Computed values

crystal, space group, case, method, remark, result
B11 TiAu, No. 129, "(100) slab, 8.3 Å thick film", MS-B86bl, -, electronic DOS in a window of about ±0.2 eV centered on the Fermi energy 0.982 states/eV per atom
LaCoBN, No. 129, -, r2SCAN meta-GGA, -, electronic DOS in a window of about ±0.2 eV centered on the Fermi energy 0.220 states/eV per atom
Y2Pd2In, No. 127, "(100) slab, 15.3 Å thick film", r²SCAN-L, -, electronic DOS in a window of about ±0.2 eV centered on the Fermi energy 0.611 states/eV per atom
Sc5Sb4S, No. 139, -, r²SCAN+D3(BJ)-ATM, -, electronic DOS in a window of about ±0.2 eV centered on the Fermi energy 0.258 states/eV per atom
Ba3TcO6, No. 12, -, r2SCAN meta-GGA, -, electronic DOS in a window of about ±0.2 eV centered on the Fermi energy 0.680 states/eV per atom
SrMg4, No. 87, "(101) slab, 12.8 Å thick film", HISS, -, electronic DOS in a window of about ±0.2 eV centered on the Fermi energy 0.432 states/eV per atom
MgPtGa3, I4mm, -, DFT (PBEsol), -, electronic DOS in a window of about ±0.2 eV centered on the Fermi energy 0.336 states/eV per atom; Voigt–Reuss–Hill shear modulus 31.62 GPa; E_VRH 84.52 GPa; elastic stiffness constant C11 108.0 GPa; elastic stiffness constant C12 78.16 GPa; elastic stiffness constant C13 52.91 GPa
TiSiNbGe3, No. 5, "(100) slab, 6.4 Å thick film", DFT (PBEsol), -, electronic DOS in a window of about ±0.2 eV centered on the Fermi energy 0.556 states/eV per atom
Ta3WMo2, No. 65, "(100) slab, 11.5 Å thick film", HSEsol+SOC, -, electronic DOS in a window of about ±0.2 eV centered on the Fermi energy 0.603 states/eV per atom
ordered In0.6Ga0.4Te, No. 12, -, DFT (PBEsol), -, electronic DOS in a window of about ±0.2 eV centered on the Fermi energy 0.410 states/eV per atom
ScCrAs2, No. 166, -, r2SCAN meta-GGA, -, electronic DOS in a window of about ±0.2 eV centered on the Fermi energy 0.117 states/eV per atom; spin polarisation of the electronic states near the Fermi level -7.61 %; maximum site-projected spin moment 3.179 μB
Ba2SrPd, No. 71, "(010) slab, 12.1 Å thick film", rev-vdW-DF2, -, electronic DOS in a window of about ±0.2 eV centered on the Fermi energy 0.834 states/eV per atom
TiPd2Au4, No. 12, "(100) slab, 13.5 Å thick film", BLYP, -, electronic DOS in a window of about ±0.2 eV centered on the Fermi energy 0.554 states/eV per atom
Sr2CaZn9, C2/m, "(100) surface, 9.0 Å film", HSE06 hybrid DFT, doubtful, electronic DOS in a window of about ±0.2 eV centered on the Fermi energy 0.443 states/eV per atom
Nb2S, No. 12, "(100) slab, 6.8 Å thick film", HSE06 hybrid DFT, -, electronic DOS in a window of about ±0.2 eV centered on the Fermi energy 0.437 states/eV per atom
Hf3Fe2In, P4/mmm, "(110) surface, 12.9 Å film", r2SCAN meta-GGA, -, electronic DOS in a window of about ±0.2 eV centered on the Fermi energy 0.686 states/eV per atom